First-principles data

r²SCAN+rVV10 run on Sr2InGaTe5 [Cmc21] finished: effective electron mass in the a direction = 0.19 m_e, conduction-band effective mass along c = 0.49 m_e, electron effective mass along b = 1.2 m_e